| Formula | Method | Remark | Base-10 logarithm of the per-site reverse rate constant in s⁻¹ at 300 °C and unit coverages |
|---|---|---|---|
| adsorbed HCl + adsorbed O → adsorbed OH + adsorbed Cl over Rh(211) | harmonic transition-state theory on optB88-vdW//rev-vdW-DF2 | the same calculation in rev-vdW-DF2 missed its lab check on barriers; a reactant or product has no intact minimum | -2.8 |
| the reaction SiH3CH3* → CH3* + SiH3* on Si-terminated TaSi2(10-12) | harmonic transition-state theory on optB88-vdW//rev-vdW-DF2 | the same calculation in rev-vdW-DF2 missed its lab check on barriers; only an estimate, as no saddle converged; a reactant or product has no intact minimum; further bonds break past the saddle | -0.4 |
| the reaction Al(CH3)2Cl* + RuCl4* → Al(CH3)2Cl2* + RuCl3* on Al-terminated RuAl(100) | harmonic transition-state theory on optB88-vdW//rev-vdW-DF2 | the same calculation in rev-vdW-DF2 missed its lab check on barriers; a bond is so stretched that an adsorbate may be little more than its pieces; close to its periodic image, so may depend on the cell's size; further bonds break past the saddle | 4.7 |
| reaction MoH(Cp)* → MoH* + (Cp)* on Si-terminated tetragonal MoSi2(112) | harmonic transition-state theory on r2SCAN+rVV10//rev-vdW-DF2 | the same calculation in rev-vdW-DF2 missed its lab check on barriers; the surface itself rearranges; no saddle, and the path may rise further | 12.6 |